Computed values

compound	system	functional	remark	ε(+3/+2) − E_VBM, a-InGaZnO4 [eV]
W on Ga's site near the interface of amorphous SiO2 on amorphous InGaZnO4 (model 2)	a-InGaZnO4 side of interface 1, d = 2.5 Å	r²SCAN	one site in one model; one charge is only metastable; the glass itself may hold the carrier; includes a wider rearrangement of the stack; the same calculation in HSE06 missed its lab check	2.20